Computed values

[rev-vdW-DF2//r2SCAN+rVV10] Si(111) with every top Si atom bearing a single H, etch step (*Si)SiHF2 → *SiH + SiF2(g) (SiF2 leaving), 1.15 nm² cell (remark: r2SCAN+rVV10 missed its lab check on barriers): barrier height = 2.13 eV, barrier for the reverse step, starting from the adsorbed products = 0.85 eV
[LAK on r2SCAN geometries] amorphous In-Ga-Zn oxide (In:Ga:Zn = 1:1:4), Zn atom (bonded to 4 O at 1.93 to 2.07 Å), defect-free, quenched sample 4 (remark: such values missed their lab check; a learned potential made the glass): ⁶⁷Zn NMR quadrupolar coupling parameter C_Q = 23.0 MHz